Calculated properties

- Ga2SeS, 2D sheet, biaxially strained in plane by +1%: PBEsol energy relative to the unstrained cell 1.504 meV/atom, mean in-plane stress, positive in tension 0.966 N/m
- fluorite-type CoSi2 (Fm-3m), -1.2% uniaxial strain along [111]: CHGNet 0.3.0 (machine-learned potential) energy relative to the unstrained cell 0.498 meV/atom, uniaxial stress, positive in tension -0.903 GPa